First-principles data

crystal	symmetry	case	theory	remark	result
the reaction SiHCl3* → SiCl3* + H* on Si-terminated hexagonal MoSi2(10-11)	-	-	optB88-vdW//rev-vdW-DF2	not checked against measurements	ΔE_rxn (species adsorbed separately) -0.62 eV
polar orthorhombic (Pca21) ZrO2 with uncompensated vacancies on 1.56% of the O sites	-	(111) film at -2% biaxial strain, Zr32O63 cell	DFT (LDA)	not checked against measurements	unit-cell parameter a 5.165 Å; b 4.981 Å; c-axis lattice constant 4.987 Å
SnO2 bulk phase	P42/mnm	etch reaction SnO2(s) + 4 CH3COOH(g) → Sn(CH3COO)4(g) + 2 H2O(g)	HSE06-D3(BJ)//r2SCAN+rVV10	only r2SCAN+rVV10 has a lab check's verdict	ΔE_rxn per atom removed (overall reaction) 0.55 eV
third intermediate in the aqueous cleavage of the Ge-Sn bond of GeF3-SnH3 (a cluster model of GeSn) by HF2⁻	-	3 further explicit waters, etchant at 1 mol/L, associative path; at this point: with the bond broken and a new group on the center	ωB97M-V/SMD//B3LYP-D4	-	IAO-derived charge of the germanium center 1.97 e; leaving-tin IAO charge -0.16 e